First-principles data

| compound | space group | system | theory | remark | result |
|---|---|---|---|---|---|
| ordered In2Se2.5S0.5 | Imm2 | Cu at an interstitial site | r2SCAN | - | volume change on inserting one Cu atom 7.4 Å^3; ΔM_tot of the cell on adding one Cu atom 0.00 Bohr magnetons |
| LiGeS | R-3m | - | the study of doping limits (r2SCAN, against HSE06's band edges) | - | p-type Fermi level limit above E_v -0.23 eV; n-type pinning energy below the CBM -0.73 eV |
| ordered Mg0.5Hg0.5S | I-42d | (101) surface | r2SCAN | - | specific surface energy 0.5 J/m² |
| Cu16GaB15S32 | P-4 | - | r2SCANh | - | cell volume per atom 14 Å^3/atom |
| SbSeS5 | P1 | - | HSE06 | - | calculated minimum direct band gap 2.41 eV; calculated band gap in the presence of spin-orbit coupling 2.35 eV |
| BeZn2Si3As6 | Fdd2 | (010) surface | the study of adsorption in HSE06+D4 (starting from r2SCAN's structures) | - | HSE06+D4 adsorption energy of hydrogen -0.24 eV |
| CdZn14Al | P-6m2 | - | r2SCAN+rVV10 | - | E_form 0.0 eV per atom |
| Hf2Hg | P63/mmc | - | r2SCAN | - | cell volume per atom 22 Å^3/atom |
| Fe10Al6B | P-31m | (0001) surface | r2SCAN | - | E_ads(H) from r2SCAN -0.52 eV; E_ads(N) from r2SCAN -0.69 eV; E_ads(H) − E_ads(N) (r2SCAN) 0.17 eV |
| Pd15Se2 | P4mm | - | r2SCAN | - | mass per unit volume 10.61 g/cm³; formation energy ΔE_cp relative to the most competing phases 25 meV per atom; cohesive energy per atom 3.99 eV per atom; DOS at E_F 1.05 per eV per atom |
| LiIrGa2 | Fm-3m | - | r2SCAN+rVV10 | - | magnetic moment 0.0 Bohr magnetons per atom |
| V3AuB5 | P-3m1 | - | r2SCAN | - | calculated band gap 0.0 eV |
| Sr7Mg5Cd12As16 | P-3m1 | - | G0W0 with spin-orbit coupling | - | calculated band gap 1.2 eV |
| LiBa23Sr6O30 | P1 | - | PBE0 | the magnetic order is undecided | magnetic moment 0.0 Bohr magnetons per atom |
| Pt2CuGa | Pmmn | - | r2SCAN | - | cell volume per atom 14 Å^3/atom |
| AgBi2SbO4(TeO3)2 | P-1 | - | HSE06 | - | E_form -1.0 eV per atom |